At the PBEsol+D3 level, Br1 Cl1 H2 K4 (#10) (-1.5% biaxial strain in the (001) plane) (remark: without LO-TO splitting) shows a top optical phonon of 631 cm-1.

According to DFT (r2SCAN), N1 Ni2 O1 Zr6 (#12) has a volume of 16 Å³/atom.

According to DFT (PBEsol), C4 Ca1 Se4 (#141) (remark: doubtful) has a hole mass (harmonic mean over directions) of 1.085 m_e.

At the DFT (PBEsol) level, Al1 In2 Sb3 (#8) shows a lowest optical phonon at the zone centre (negative if imaginary) of 37.66 cm⁻¹.

At the DFT (PBEsol) level, Ni1 Ta2 Ti1 (#99) (on the lattice of Zr2TiNi) shows a resistivity times mean free path, ρλ (in the basal plane) of 10.46 10⁻¹⁶ Ω m² and a resistivity times mean free path, ρλ (along c) of 20.06 10⁻¹⁶ Ω m².

According to DFT (PBEsol), H1 K1 Na1 P1 (#156) has a static permittivity of 13.

According to optB88-vdW, As1 B4 P2 Sb1 (#160) (remark: doubtful: it includes the strain energy of another functional's geometry) has an energy of formation of 0.0 eV/atom.

According to DFT (r2SCAN), Na2SrBr4 (C2/m) (remark: doubtful) has a hole mass (harmonic mean over directions) of 2.634 m_e.

According to DFT (r2SCAN), γ-Ge3N4 (Fd-3m) (-2% uniaxial strain along [001]) has a calculated smallest direct gap of 2.502 eV.

According to hybrid DFT (HSE06), Fr1 Lu1 Te2 (#194) has a lowest optical phonon at the zone centre (negative if imaginary) of 24.10 cm⁻¹.

According to PET-OMat-S (machine-learned potential), La2AuAg3 (Pmm2) has a lowest optical phonon at the zone centre (negative if imaginary) of 48.20 cm⁻¹.

At the PBEsol+DMFT level, Au1 Ni2 Sn1 (#123) shows a largest lasting moment of a d shell in the paramagnet of 0.074 μB, a largest instantaneous moment of a d shell of 0.956 μB and a mass enhancement of the quasiparticles of 1.364.